Simulation summary

Compound  Symmetry  System  Method  Remark  Result
Cu6Fe2ZrS8  P-4m2  -  BEEF-vdW  not the ground state  spin polarisation near the Fermi level 30.97 %; maximum local spin moment 2.799 Bohr magnetons
CrFe2S4  Cm  -  BEEF-vdW  doubtful: the result may owe much to the strain of another method's geometry  spin polarisation near the Fermi level -47.00 %; maximum local spin moment 2.785 Bohr magnetons
rhombohedral calcium lanthanum rhodium oxide CaLa₂RhO₆  #148  -2.25% biaxial strain in the (0001) plane  GGA-PBEsol  -  spin polarisation near the Fermi level -83.46 %; maximum local spin moment 0.538 Bohr magnetons; E_strain 10.84 meV per atom; ⟨σ_∥⟩ (tension positive) -5.819 GPa
tetragonal NdCuIn₃ intermetallic  #107  -  GGA-PBEsol  -  spin polarisation near the Fermi level 75.90 %; maximum local spin moment 3.173 Bohr magnetons
cubic vanadium platinum boride V₂Pt₆B  #225  -  r²SCAN  -  spin polarisation near the Fermi level 95.61 %; polycrystalline shear modulus in the Voigt-Reuss-Hill approximation 47.86 GPa; modulus of elasticity (Hill average) 134.7 GPa; C11 326.8 GPa; C12 199.6 GPa; C44 39.50 GPa
cubic VCaO₃  #221  -  WC  doubtful: the k-mesh, or the interpolation on it, may be too coarse  spin polarisation near the Fermi level 10.75 %; maximum local spin moment 0.233 Bohr magnetons
hexagonal manganese iron germanide MnFe₆Ge  #187  -  GGA-PBEsol  doubtful  spin polarisation near the Fermi level 3.95 %; maximum local spin moment 2.381 Bohr magnetons
rhombohedral cesium rhenium chloride CsReCl₆  #166  at 1 GPa  r²SCAN  -  spin polarisation near the Fermi level 100 %; maximum local spin moment 1.669 Bohr magnetons
VCrPt6  P-6m2  -  HISS  -  spin polarisation near the Fermi level 47.38 %; maximum local spin moment 3.591 Bohr magnetons
Sr3MnN3  P63/m  +1% biaxial strain in the (0001) plane, other dimensions held  r²SCAN  doubtful  spin polarisation near the Fermi level 64.65 %
orthorhombic ErB₂C  #51  -  GGA-PBEsol  -  spin polarisation near the Fermi level -74.73 %; maximum local spin moment 2.573 Bohr magnetons
monoclinic VHfSe₂Te₂  #8  -  rVV10  -  spin polarisation near the Fermi level 66.30 %; polycrystalline shear modulus in the Voigt-Reuss-Hill approximation 17.76 GPa; modulus of elasticity (Hill average) 45.32 GPa; maximum local spin moment 1.394 Bohr magnetons; isotropic Poisson ratio (VRH) 0.276
monoclinic Co₂Cu₅Ni₅ intermetallic  #12  +1.5% biaxial strain in the (001) plane  r²SCAN  -  spin polarisation near the Fermi level -60.31 %; maximum local spin moment 2.046 Bohr magnetons; E_strain 2.964 meV per atom; ⟨σ_∥⟩ (tension positive) 2.790 GPa
CrRu5Si4  P4/mmm  -  GGA-PBEsol  not the ground state; doubtful  spin polarisation near the Fermi level 18.18 %
cubic nickel fluoride NiF₃  #221  -  r²SCAN  doubtful  spin polarisation near the Fermi level 75.30 %; maximum local spin moment 1.075 Bohr magnetons
YCu2O4  I41/a  +3% biaxial strain in the (001) plane, other dimensions held  vdW-DF2  -  spin polarisation near the Fermi level 26.55 %; maximum local spin moment 0.252 Bohr magnetons
CeIr3B  Pm-3m  -1.6% biaxial strain in the (001) plane  GGA-PBEsol  -  spin polarisation near the Fermi level 29.83 %; maximum local spin moment 0.128 Bohr magnetons; E_strain 10.48 meV per atom; ⟨σ_∥⟩ (tension positive) -7.095 GPa
trigonal lead iron niobium oxide Pb₃FeNb₂O₉  #164  -  r²SCAN  -  spin polarisation near the Fermi level -85.60 %; maximum local spin moment 3.771 Bohr magnetons
trigonal cobalt nickel chloride CoNiCl₆  #162  -  r2SCAN+rVV10  -  spin polarisation near the Fermi level 99.33 %; maximum local spin moment 1.014 Bohr magnetons
hexagonal manganese tungsten phosphide MnWP₂  #194  -  MGGAC  doubtful  spin polarisation near the Fermi level -37.42 %
orthorhombic MnFe₃Pd₃Ni intermetallic  #25  +2.4% biaxial strain in the (001) plane, other dimensions held  r²SCAN  -  spin polarisation near the Fermi level -58.07 %; maximum local spin moment 3.958 Bohr magnetons; E_strain 17.88 meV per atom; ⟨σ_∥⟩ (tension positive) 8.286 GPa
MnTiVO4  Cm  +0.8% biaxial strain in the (010) plane  r²SCAN  -  spin polarisation near the Fermi level -17.68 %; maximum local spin moment 4.368 Bohr magnetons
TiFe6Ge4Si2  P6/mmm  +1.5% uniaxial strain along [1-100]  HSEsol  -  spin polarisation near the Fermi level 4.46 %
hexagonal Ti₃Pd₂PtIn₃ intermetallic  #189  +2.4% uniaxial strain along [0001]  HISS  doubtful  spin polarisation near the Fermi level -67.83 %; E_strain 3.307 meV per atom; axial stress under uniaxial loading (tensile positive) 2.375 GPa
trigonal lanthanum dysprosium copper silicide LaDyCu₂Si₂  #164  -  GGA-PBEsol  -  spin polarisation near the Fermi level -77.28 %; maximum local spin moment 4.781 Bohr magnetons
tetragonal Pd₂Co₃Pt₂Ni intermetallic  #119  -  GGA-PBEsol  -  spin polarisation near the Fermi level -65.08 %; maximum local spin moment 1.912 Bohr magnetons
tetragonal Mg₂Sc₂Co intermetallic  #139  at 4 GPa  GGA-PBEsol  -  spin polarisation near the Fermi level 0.07 %; E_MCA (positive: easy axis, negative: easy plane) 0.001 meV per atom; magnetocrystalline anisotropy energy per unit volume (positive values favor an easy axis) 0.011 MJ/m³; μ_orb of the most magnetic element 0.030 Bohr magnetons
tetragonal Sc₃CoPt₂ intermetallic  #123  +0.75% biaxial strain in the (001) plane  GGA-PBEsol  doubtful  spin polarisation near the Fermi level -6.07 %; maximum local spin moment 0.579 Bohr magnetons
MnZnCd2In3  C2/m  -  GGA-PBEsol  -  spin polarisation near the Fermi level -8.03 %; maximum local spin moment 3.546 Bohr magnetons
orthorhombic Tl₂IrSbO₈  #65  -  LDA  doubtful: the smearing may have much effect on the result  spin polarisation near the Fermi level 8.25 %; maximum local spin moment 0.359 Bohr magnetons
tetragonal Co₃Al₂ intermetallic  #123  -  r²SCAN  doubtful  spin polarisation near the Fermi level -37.25 %
Mn2NiMoO6  R3  at 6 GPa  r²SCAN  doubtful: the average over energy may be far from the value at the Fermi level itself, and can even change the other way  spin polarisation near the Fermi level -91.31 %